Calculations on a (100)-oriented surface of orthorhombic KZrF$_{5}$ (Immm, #71) (10.4 Å thin film) with r2SCAN meta-GGA yield a conduction band minimum below the vacuum level of 1.95 eV.
Calculations on a (010)-oriented surface of monoclinic Cs$_{2}$BaI$_{4}$ (C2/m, #12) (7.6 Å thin film) with DFT (PBEsol) yield a conduction band minimum below the vacuum level of 2.24 eV.
With N12, we obtain for a (001)-oriented surface of monoclinic YMoN$_{3}$ (C2/c, #15) (5.8 Å thin film) a conduction band minimum below the vacuum level of 3.51 eV.
Calculations on an isolated sheet of triclinic TaTe$_{4}$I (P$\bar{1}$, #2) (2-layer stack) with r2SCAN+D3(BJ) yield a conduction band minimum below the vacuum level of 4.65 eV.
With HSE06 hybrid DFT, we obtain for the (100) surface of Cu2GeS2Te (Imm2) (7.8 Å film) a conduction band minimum below the vacuum level of 4.44 eV.
Calculations on the (001) surface of CdSnGe2O6 (C2/c) (5.3 Å film) with DFT (PBEsol) yield a conduction band minimum below the vacuum level of 3.97 eV.
With r2SCAN meta-GGA, we obtain for a (100)-oriented surface of monoclinic Ga$_{5}$P$_{3}$As$_{2}$ (C2, #5) (8.7 Å thin film) a conduction band minimum below the vacuum level of 3.75 eV.
Calculations on a (11$\bar{2}$0)-oriented surface of trigonal YAgS$_{2}$ (P3m1, #156) (10.0 Å thin film) with DFT (PBEsol) yield a conduction band minimum below the vacuum level of 3.22 eV.
With HSE06 hybrid DFT, we obtain for an isolated sheet of TiSnS$_{3}$Se (remark: doubtful) a conduction band minimum below the vacuum level of 5.30 eV.
With vdW-DF, we obtain for a sheet of SnO (Pca21) (2 layers) a conduction band minimum below the vacuum level of 2.51 eV. In experiments on SnO (P4/nmm), the electron affinity is 3.8 eV (printed film about 4 nm thick, UPS).
With HISS+SOC, we obtain for a (11$\bar{2}$0)-oriented surface of rhombohedral CdGaSbSe (R3m, #160) (6.5 Å thin film) a conduction band minimum below the vacuum level of 4.02 eV.
Calculations on a sheet of TiCl2 (R3m) (3 layers) with HSE06+D3(BJ) yield a conduction band minimum below the vacuum level of 3.20 eV.